Simulation summary

With r2SCAN, we obtain for Mn at the hcp Ru Σ13 (31-40)[0001] symmetric tilt boundary (one solute atom per 0.83 nm²) (remark: not checked against measurements; the host has moments that may be an artifact) a surface binding energy of the solute relative to a substitutional site in bulk Ru, negative for binding, for the site inherited from the cleaved boundary of -0.99 eV.

With r2SCAN, we obtain for V at the coincidence interface of Ru(0001) with Ti-terminated TiN(111) (one solute atom per 1.01 nm², matched at 16:13 surface cells, rotated by 13.9°, TiN strained by 0.3% and 0.3%) (remark: not checked against measurements; an idealized interface, with no sites tried inside the TiN; the conductor would break within itself first) a ΔE_seg (free surface) for a solute moving from a bulk Ru substitutional site onto the Ru fracture surface, negative if bound of -0.59 eV.